Simulation summary

According to PET-MAD-S 1.6 (machine-learned potential), Hf₆CO₂ [P-31m, trigonal] has a min. optical phonon freq. at Γ (imag. as negative) of 89.30 cm-1.
According to MACE-MPA-0 (machine-learned potential), TiNbPd4 [C2/m] has a min. optical phonon freq. at Γ (imag. as negative) of 76.24 cm-1.
According to PET-OMat-S (machine-learned potential), Zr₄CoGa₃ [Pmm2, orthorhombic] has a min. optical phonon freq. at Γ (imag. as negative) of 67.34 cm-1.
At the PET-OMat-S (machine-learned potential) level, MnFePd₂Ni₄ [Pmm2, orthorhombic] shows a min. optical phonon freq. at Γ (imag. as negative) of 120.3 cm-1.
At the PET-OMat-S (machine-learned potential) level, In4P2AsSb [Pmm2] shows a min. optical phonon freq. at Γ (imag. as negative) of 44.47 cm-1.
According to PET-OMat-S (machine-learned potential), Fe2Pd7 [P-62m] has a min. optical phonon freq. at Γ (imag. as negative) of 60.73 cm-1.
According to MACE-MPA-0 (machine-learned potential), Ti₃InO [Cmcm, orthorhombic] has a min. optical phonon freq. at Γ (imag. as negative) of 66.55 cm-1.
According to HSE12, TiTaNiGe5 [P4/mmm] has a min. optical phonon freq. at Γ (imag. as negative) of -117.4 cm-1.